* polar Pca2₁ phase of Hf0.75Zr0.25O2 with 6.25 cat.% Si, stress-free, one quasi-random Hf23Zr7Si2O64 cell, single domain, axis 1 the long one and 3 along the polarization as counted from fluorite: DFT-r2SCAN (remark: not checked against measurements; uncertain, as one strain is very soft) d33 -5.0 pm/V, d31 -12.0 pm/V, d32 0.8 pm/V, d15 -22.9 pm/V, d24 8.0 pm/V
* amorphous Ga-Zn oxide (Ga:Zn = 1:2), O atom (of a hydroxyl; neighbours Zn at 2.03 Å (which has 4 O), Zn at 2.12 Å (4 O), Zn at 2.13 Å (4 O); H at 0.972 Å; 0.97 Å from the defect) at interstitial H (charge +1; as a hydroxyl; nearest metals Zn at 2.5 Å, Zn at 2.5 Å, Zn at 2.5 Å, Zn at 2.9 Å and Ga at 2.9 Å), 1 eV broadening, energy scale calibrated to ZnO's measured peak: r2SCAN with half a core hole (remark: such values missed their lab check; a learned potential made the glass) oxygen K-edge XAS onset (0.25 Mb cross-section threshold) 533.82 eV, center of gravity of the O K-edge absorption from 528 to 548 eV 539.94 eV, position of the 1st of 2 absorption peaks at the O K edge 539.3 eV, O K-edge absorption peak energy (2nd of 2 peaks) 543.8 eV
* Si/Ti-terminated Ti5Si3(0001) with one Ti atom 5.1 Å below the surface replaced by Rh: rev-vdW-DF2 h_Rh above the clean-surface top atomic plane -5.10 Å, distance of Rh from the ideal lattice position 0.19 Å, nearest Rh–Si separation 2.50 Å, nearest Rh–Ti separation 3.03 Å, Bader net atomic charge Q(Rh) -0.95 e, maximal displacement magnitude among host atoms 0.12 Å
* α-cristobalite SiO2(101) with a single-silanol density of 4.9 nm⁻², reaction O-SiHCl2* + OH → O-SiCl2* + H2O (hydrogen abstraction by a radical; following O-H* + SiHCl3 → O-SiHCl2* + HCl; the grafted Si is bonded to one O of the surface), 1.63 nm² cell: HSE06-D3(BJ)//r2SCAN+rVV10 (remark: not checked against measurements; a higher saddle may lie on the way; depends by tenths of an eV on whether the radical is hydrogen-bonded; depends on whether the radical takes a hydrogen bond; the saddle covers only a later part of the step) E_a from the initial state of the path 1.21 eV, barrier height measured from the separated reactants -0.39 eV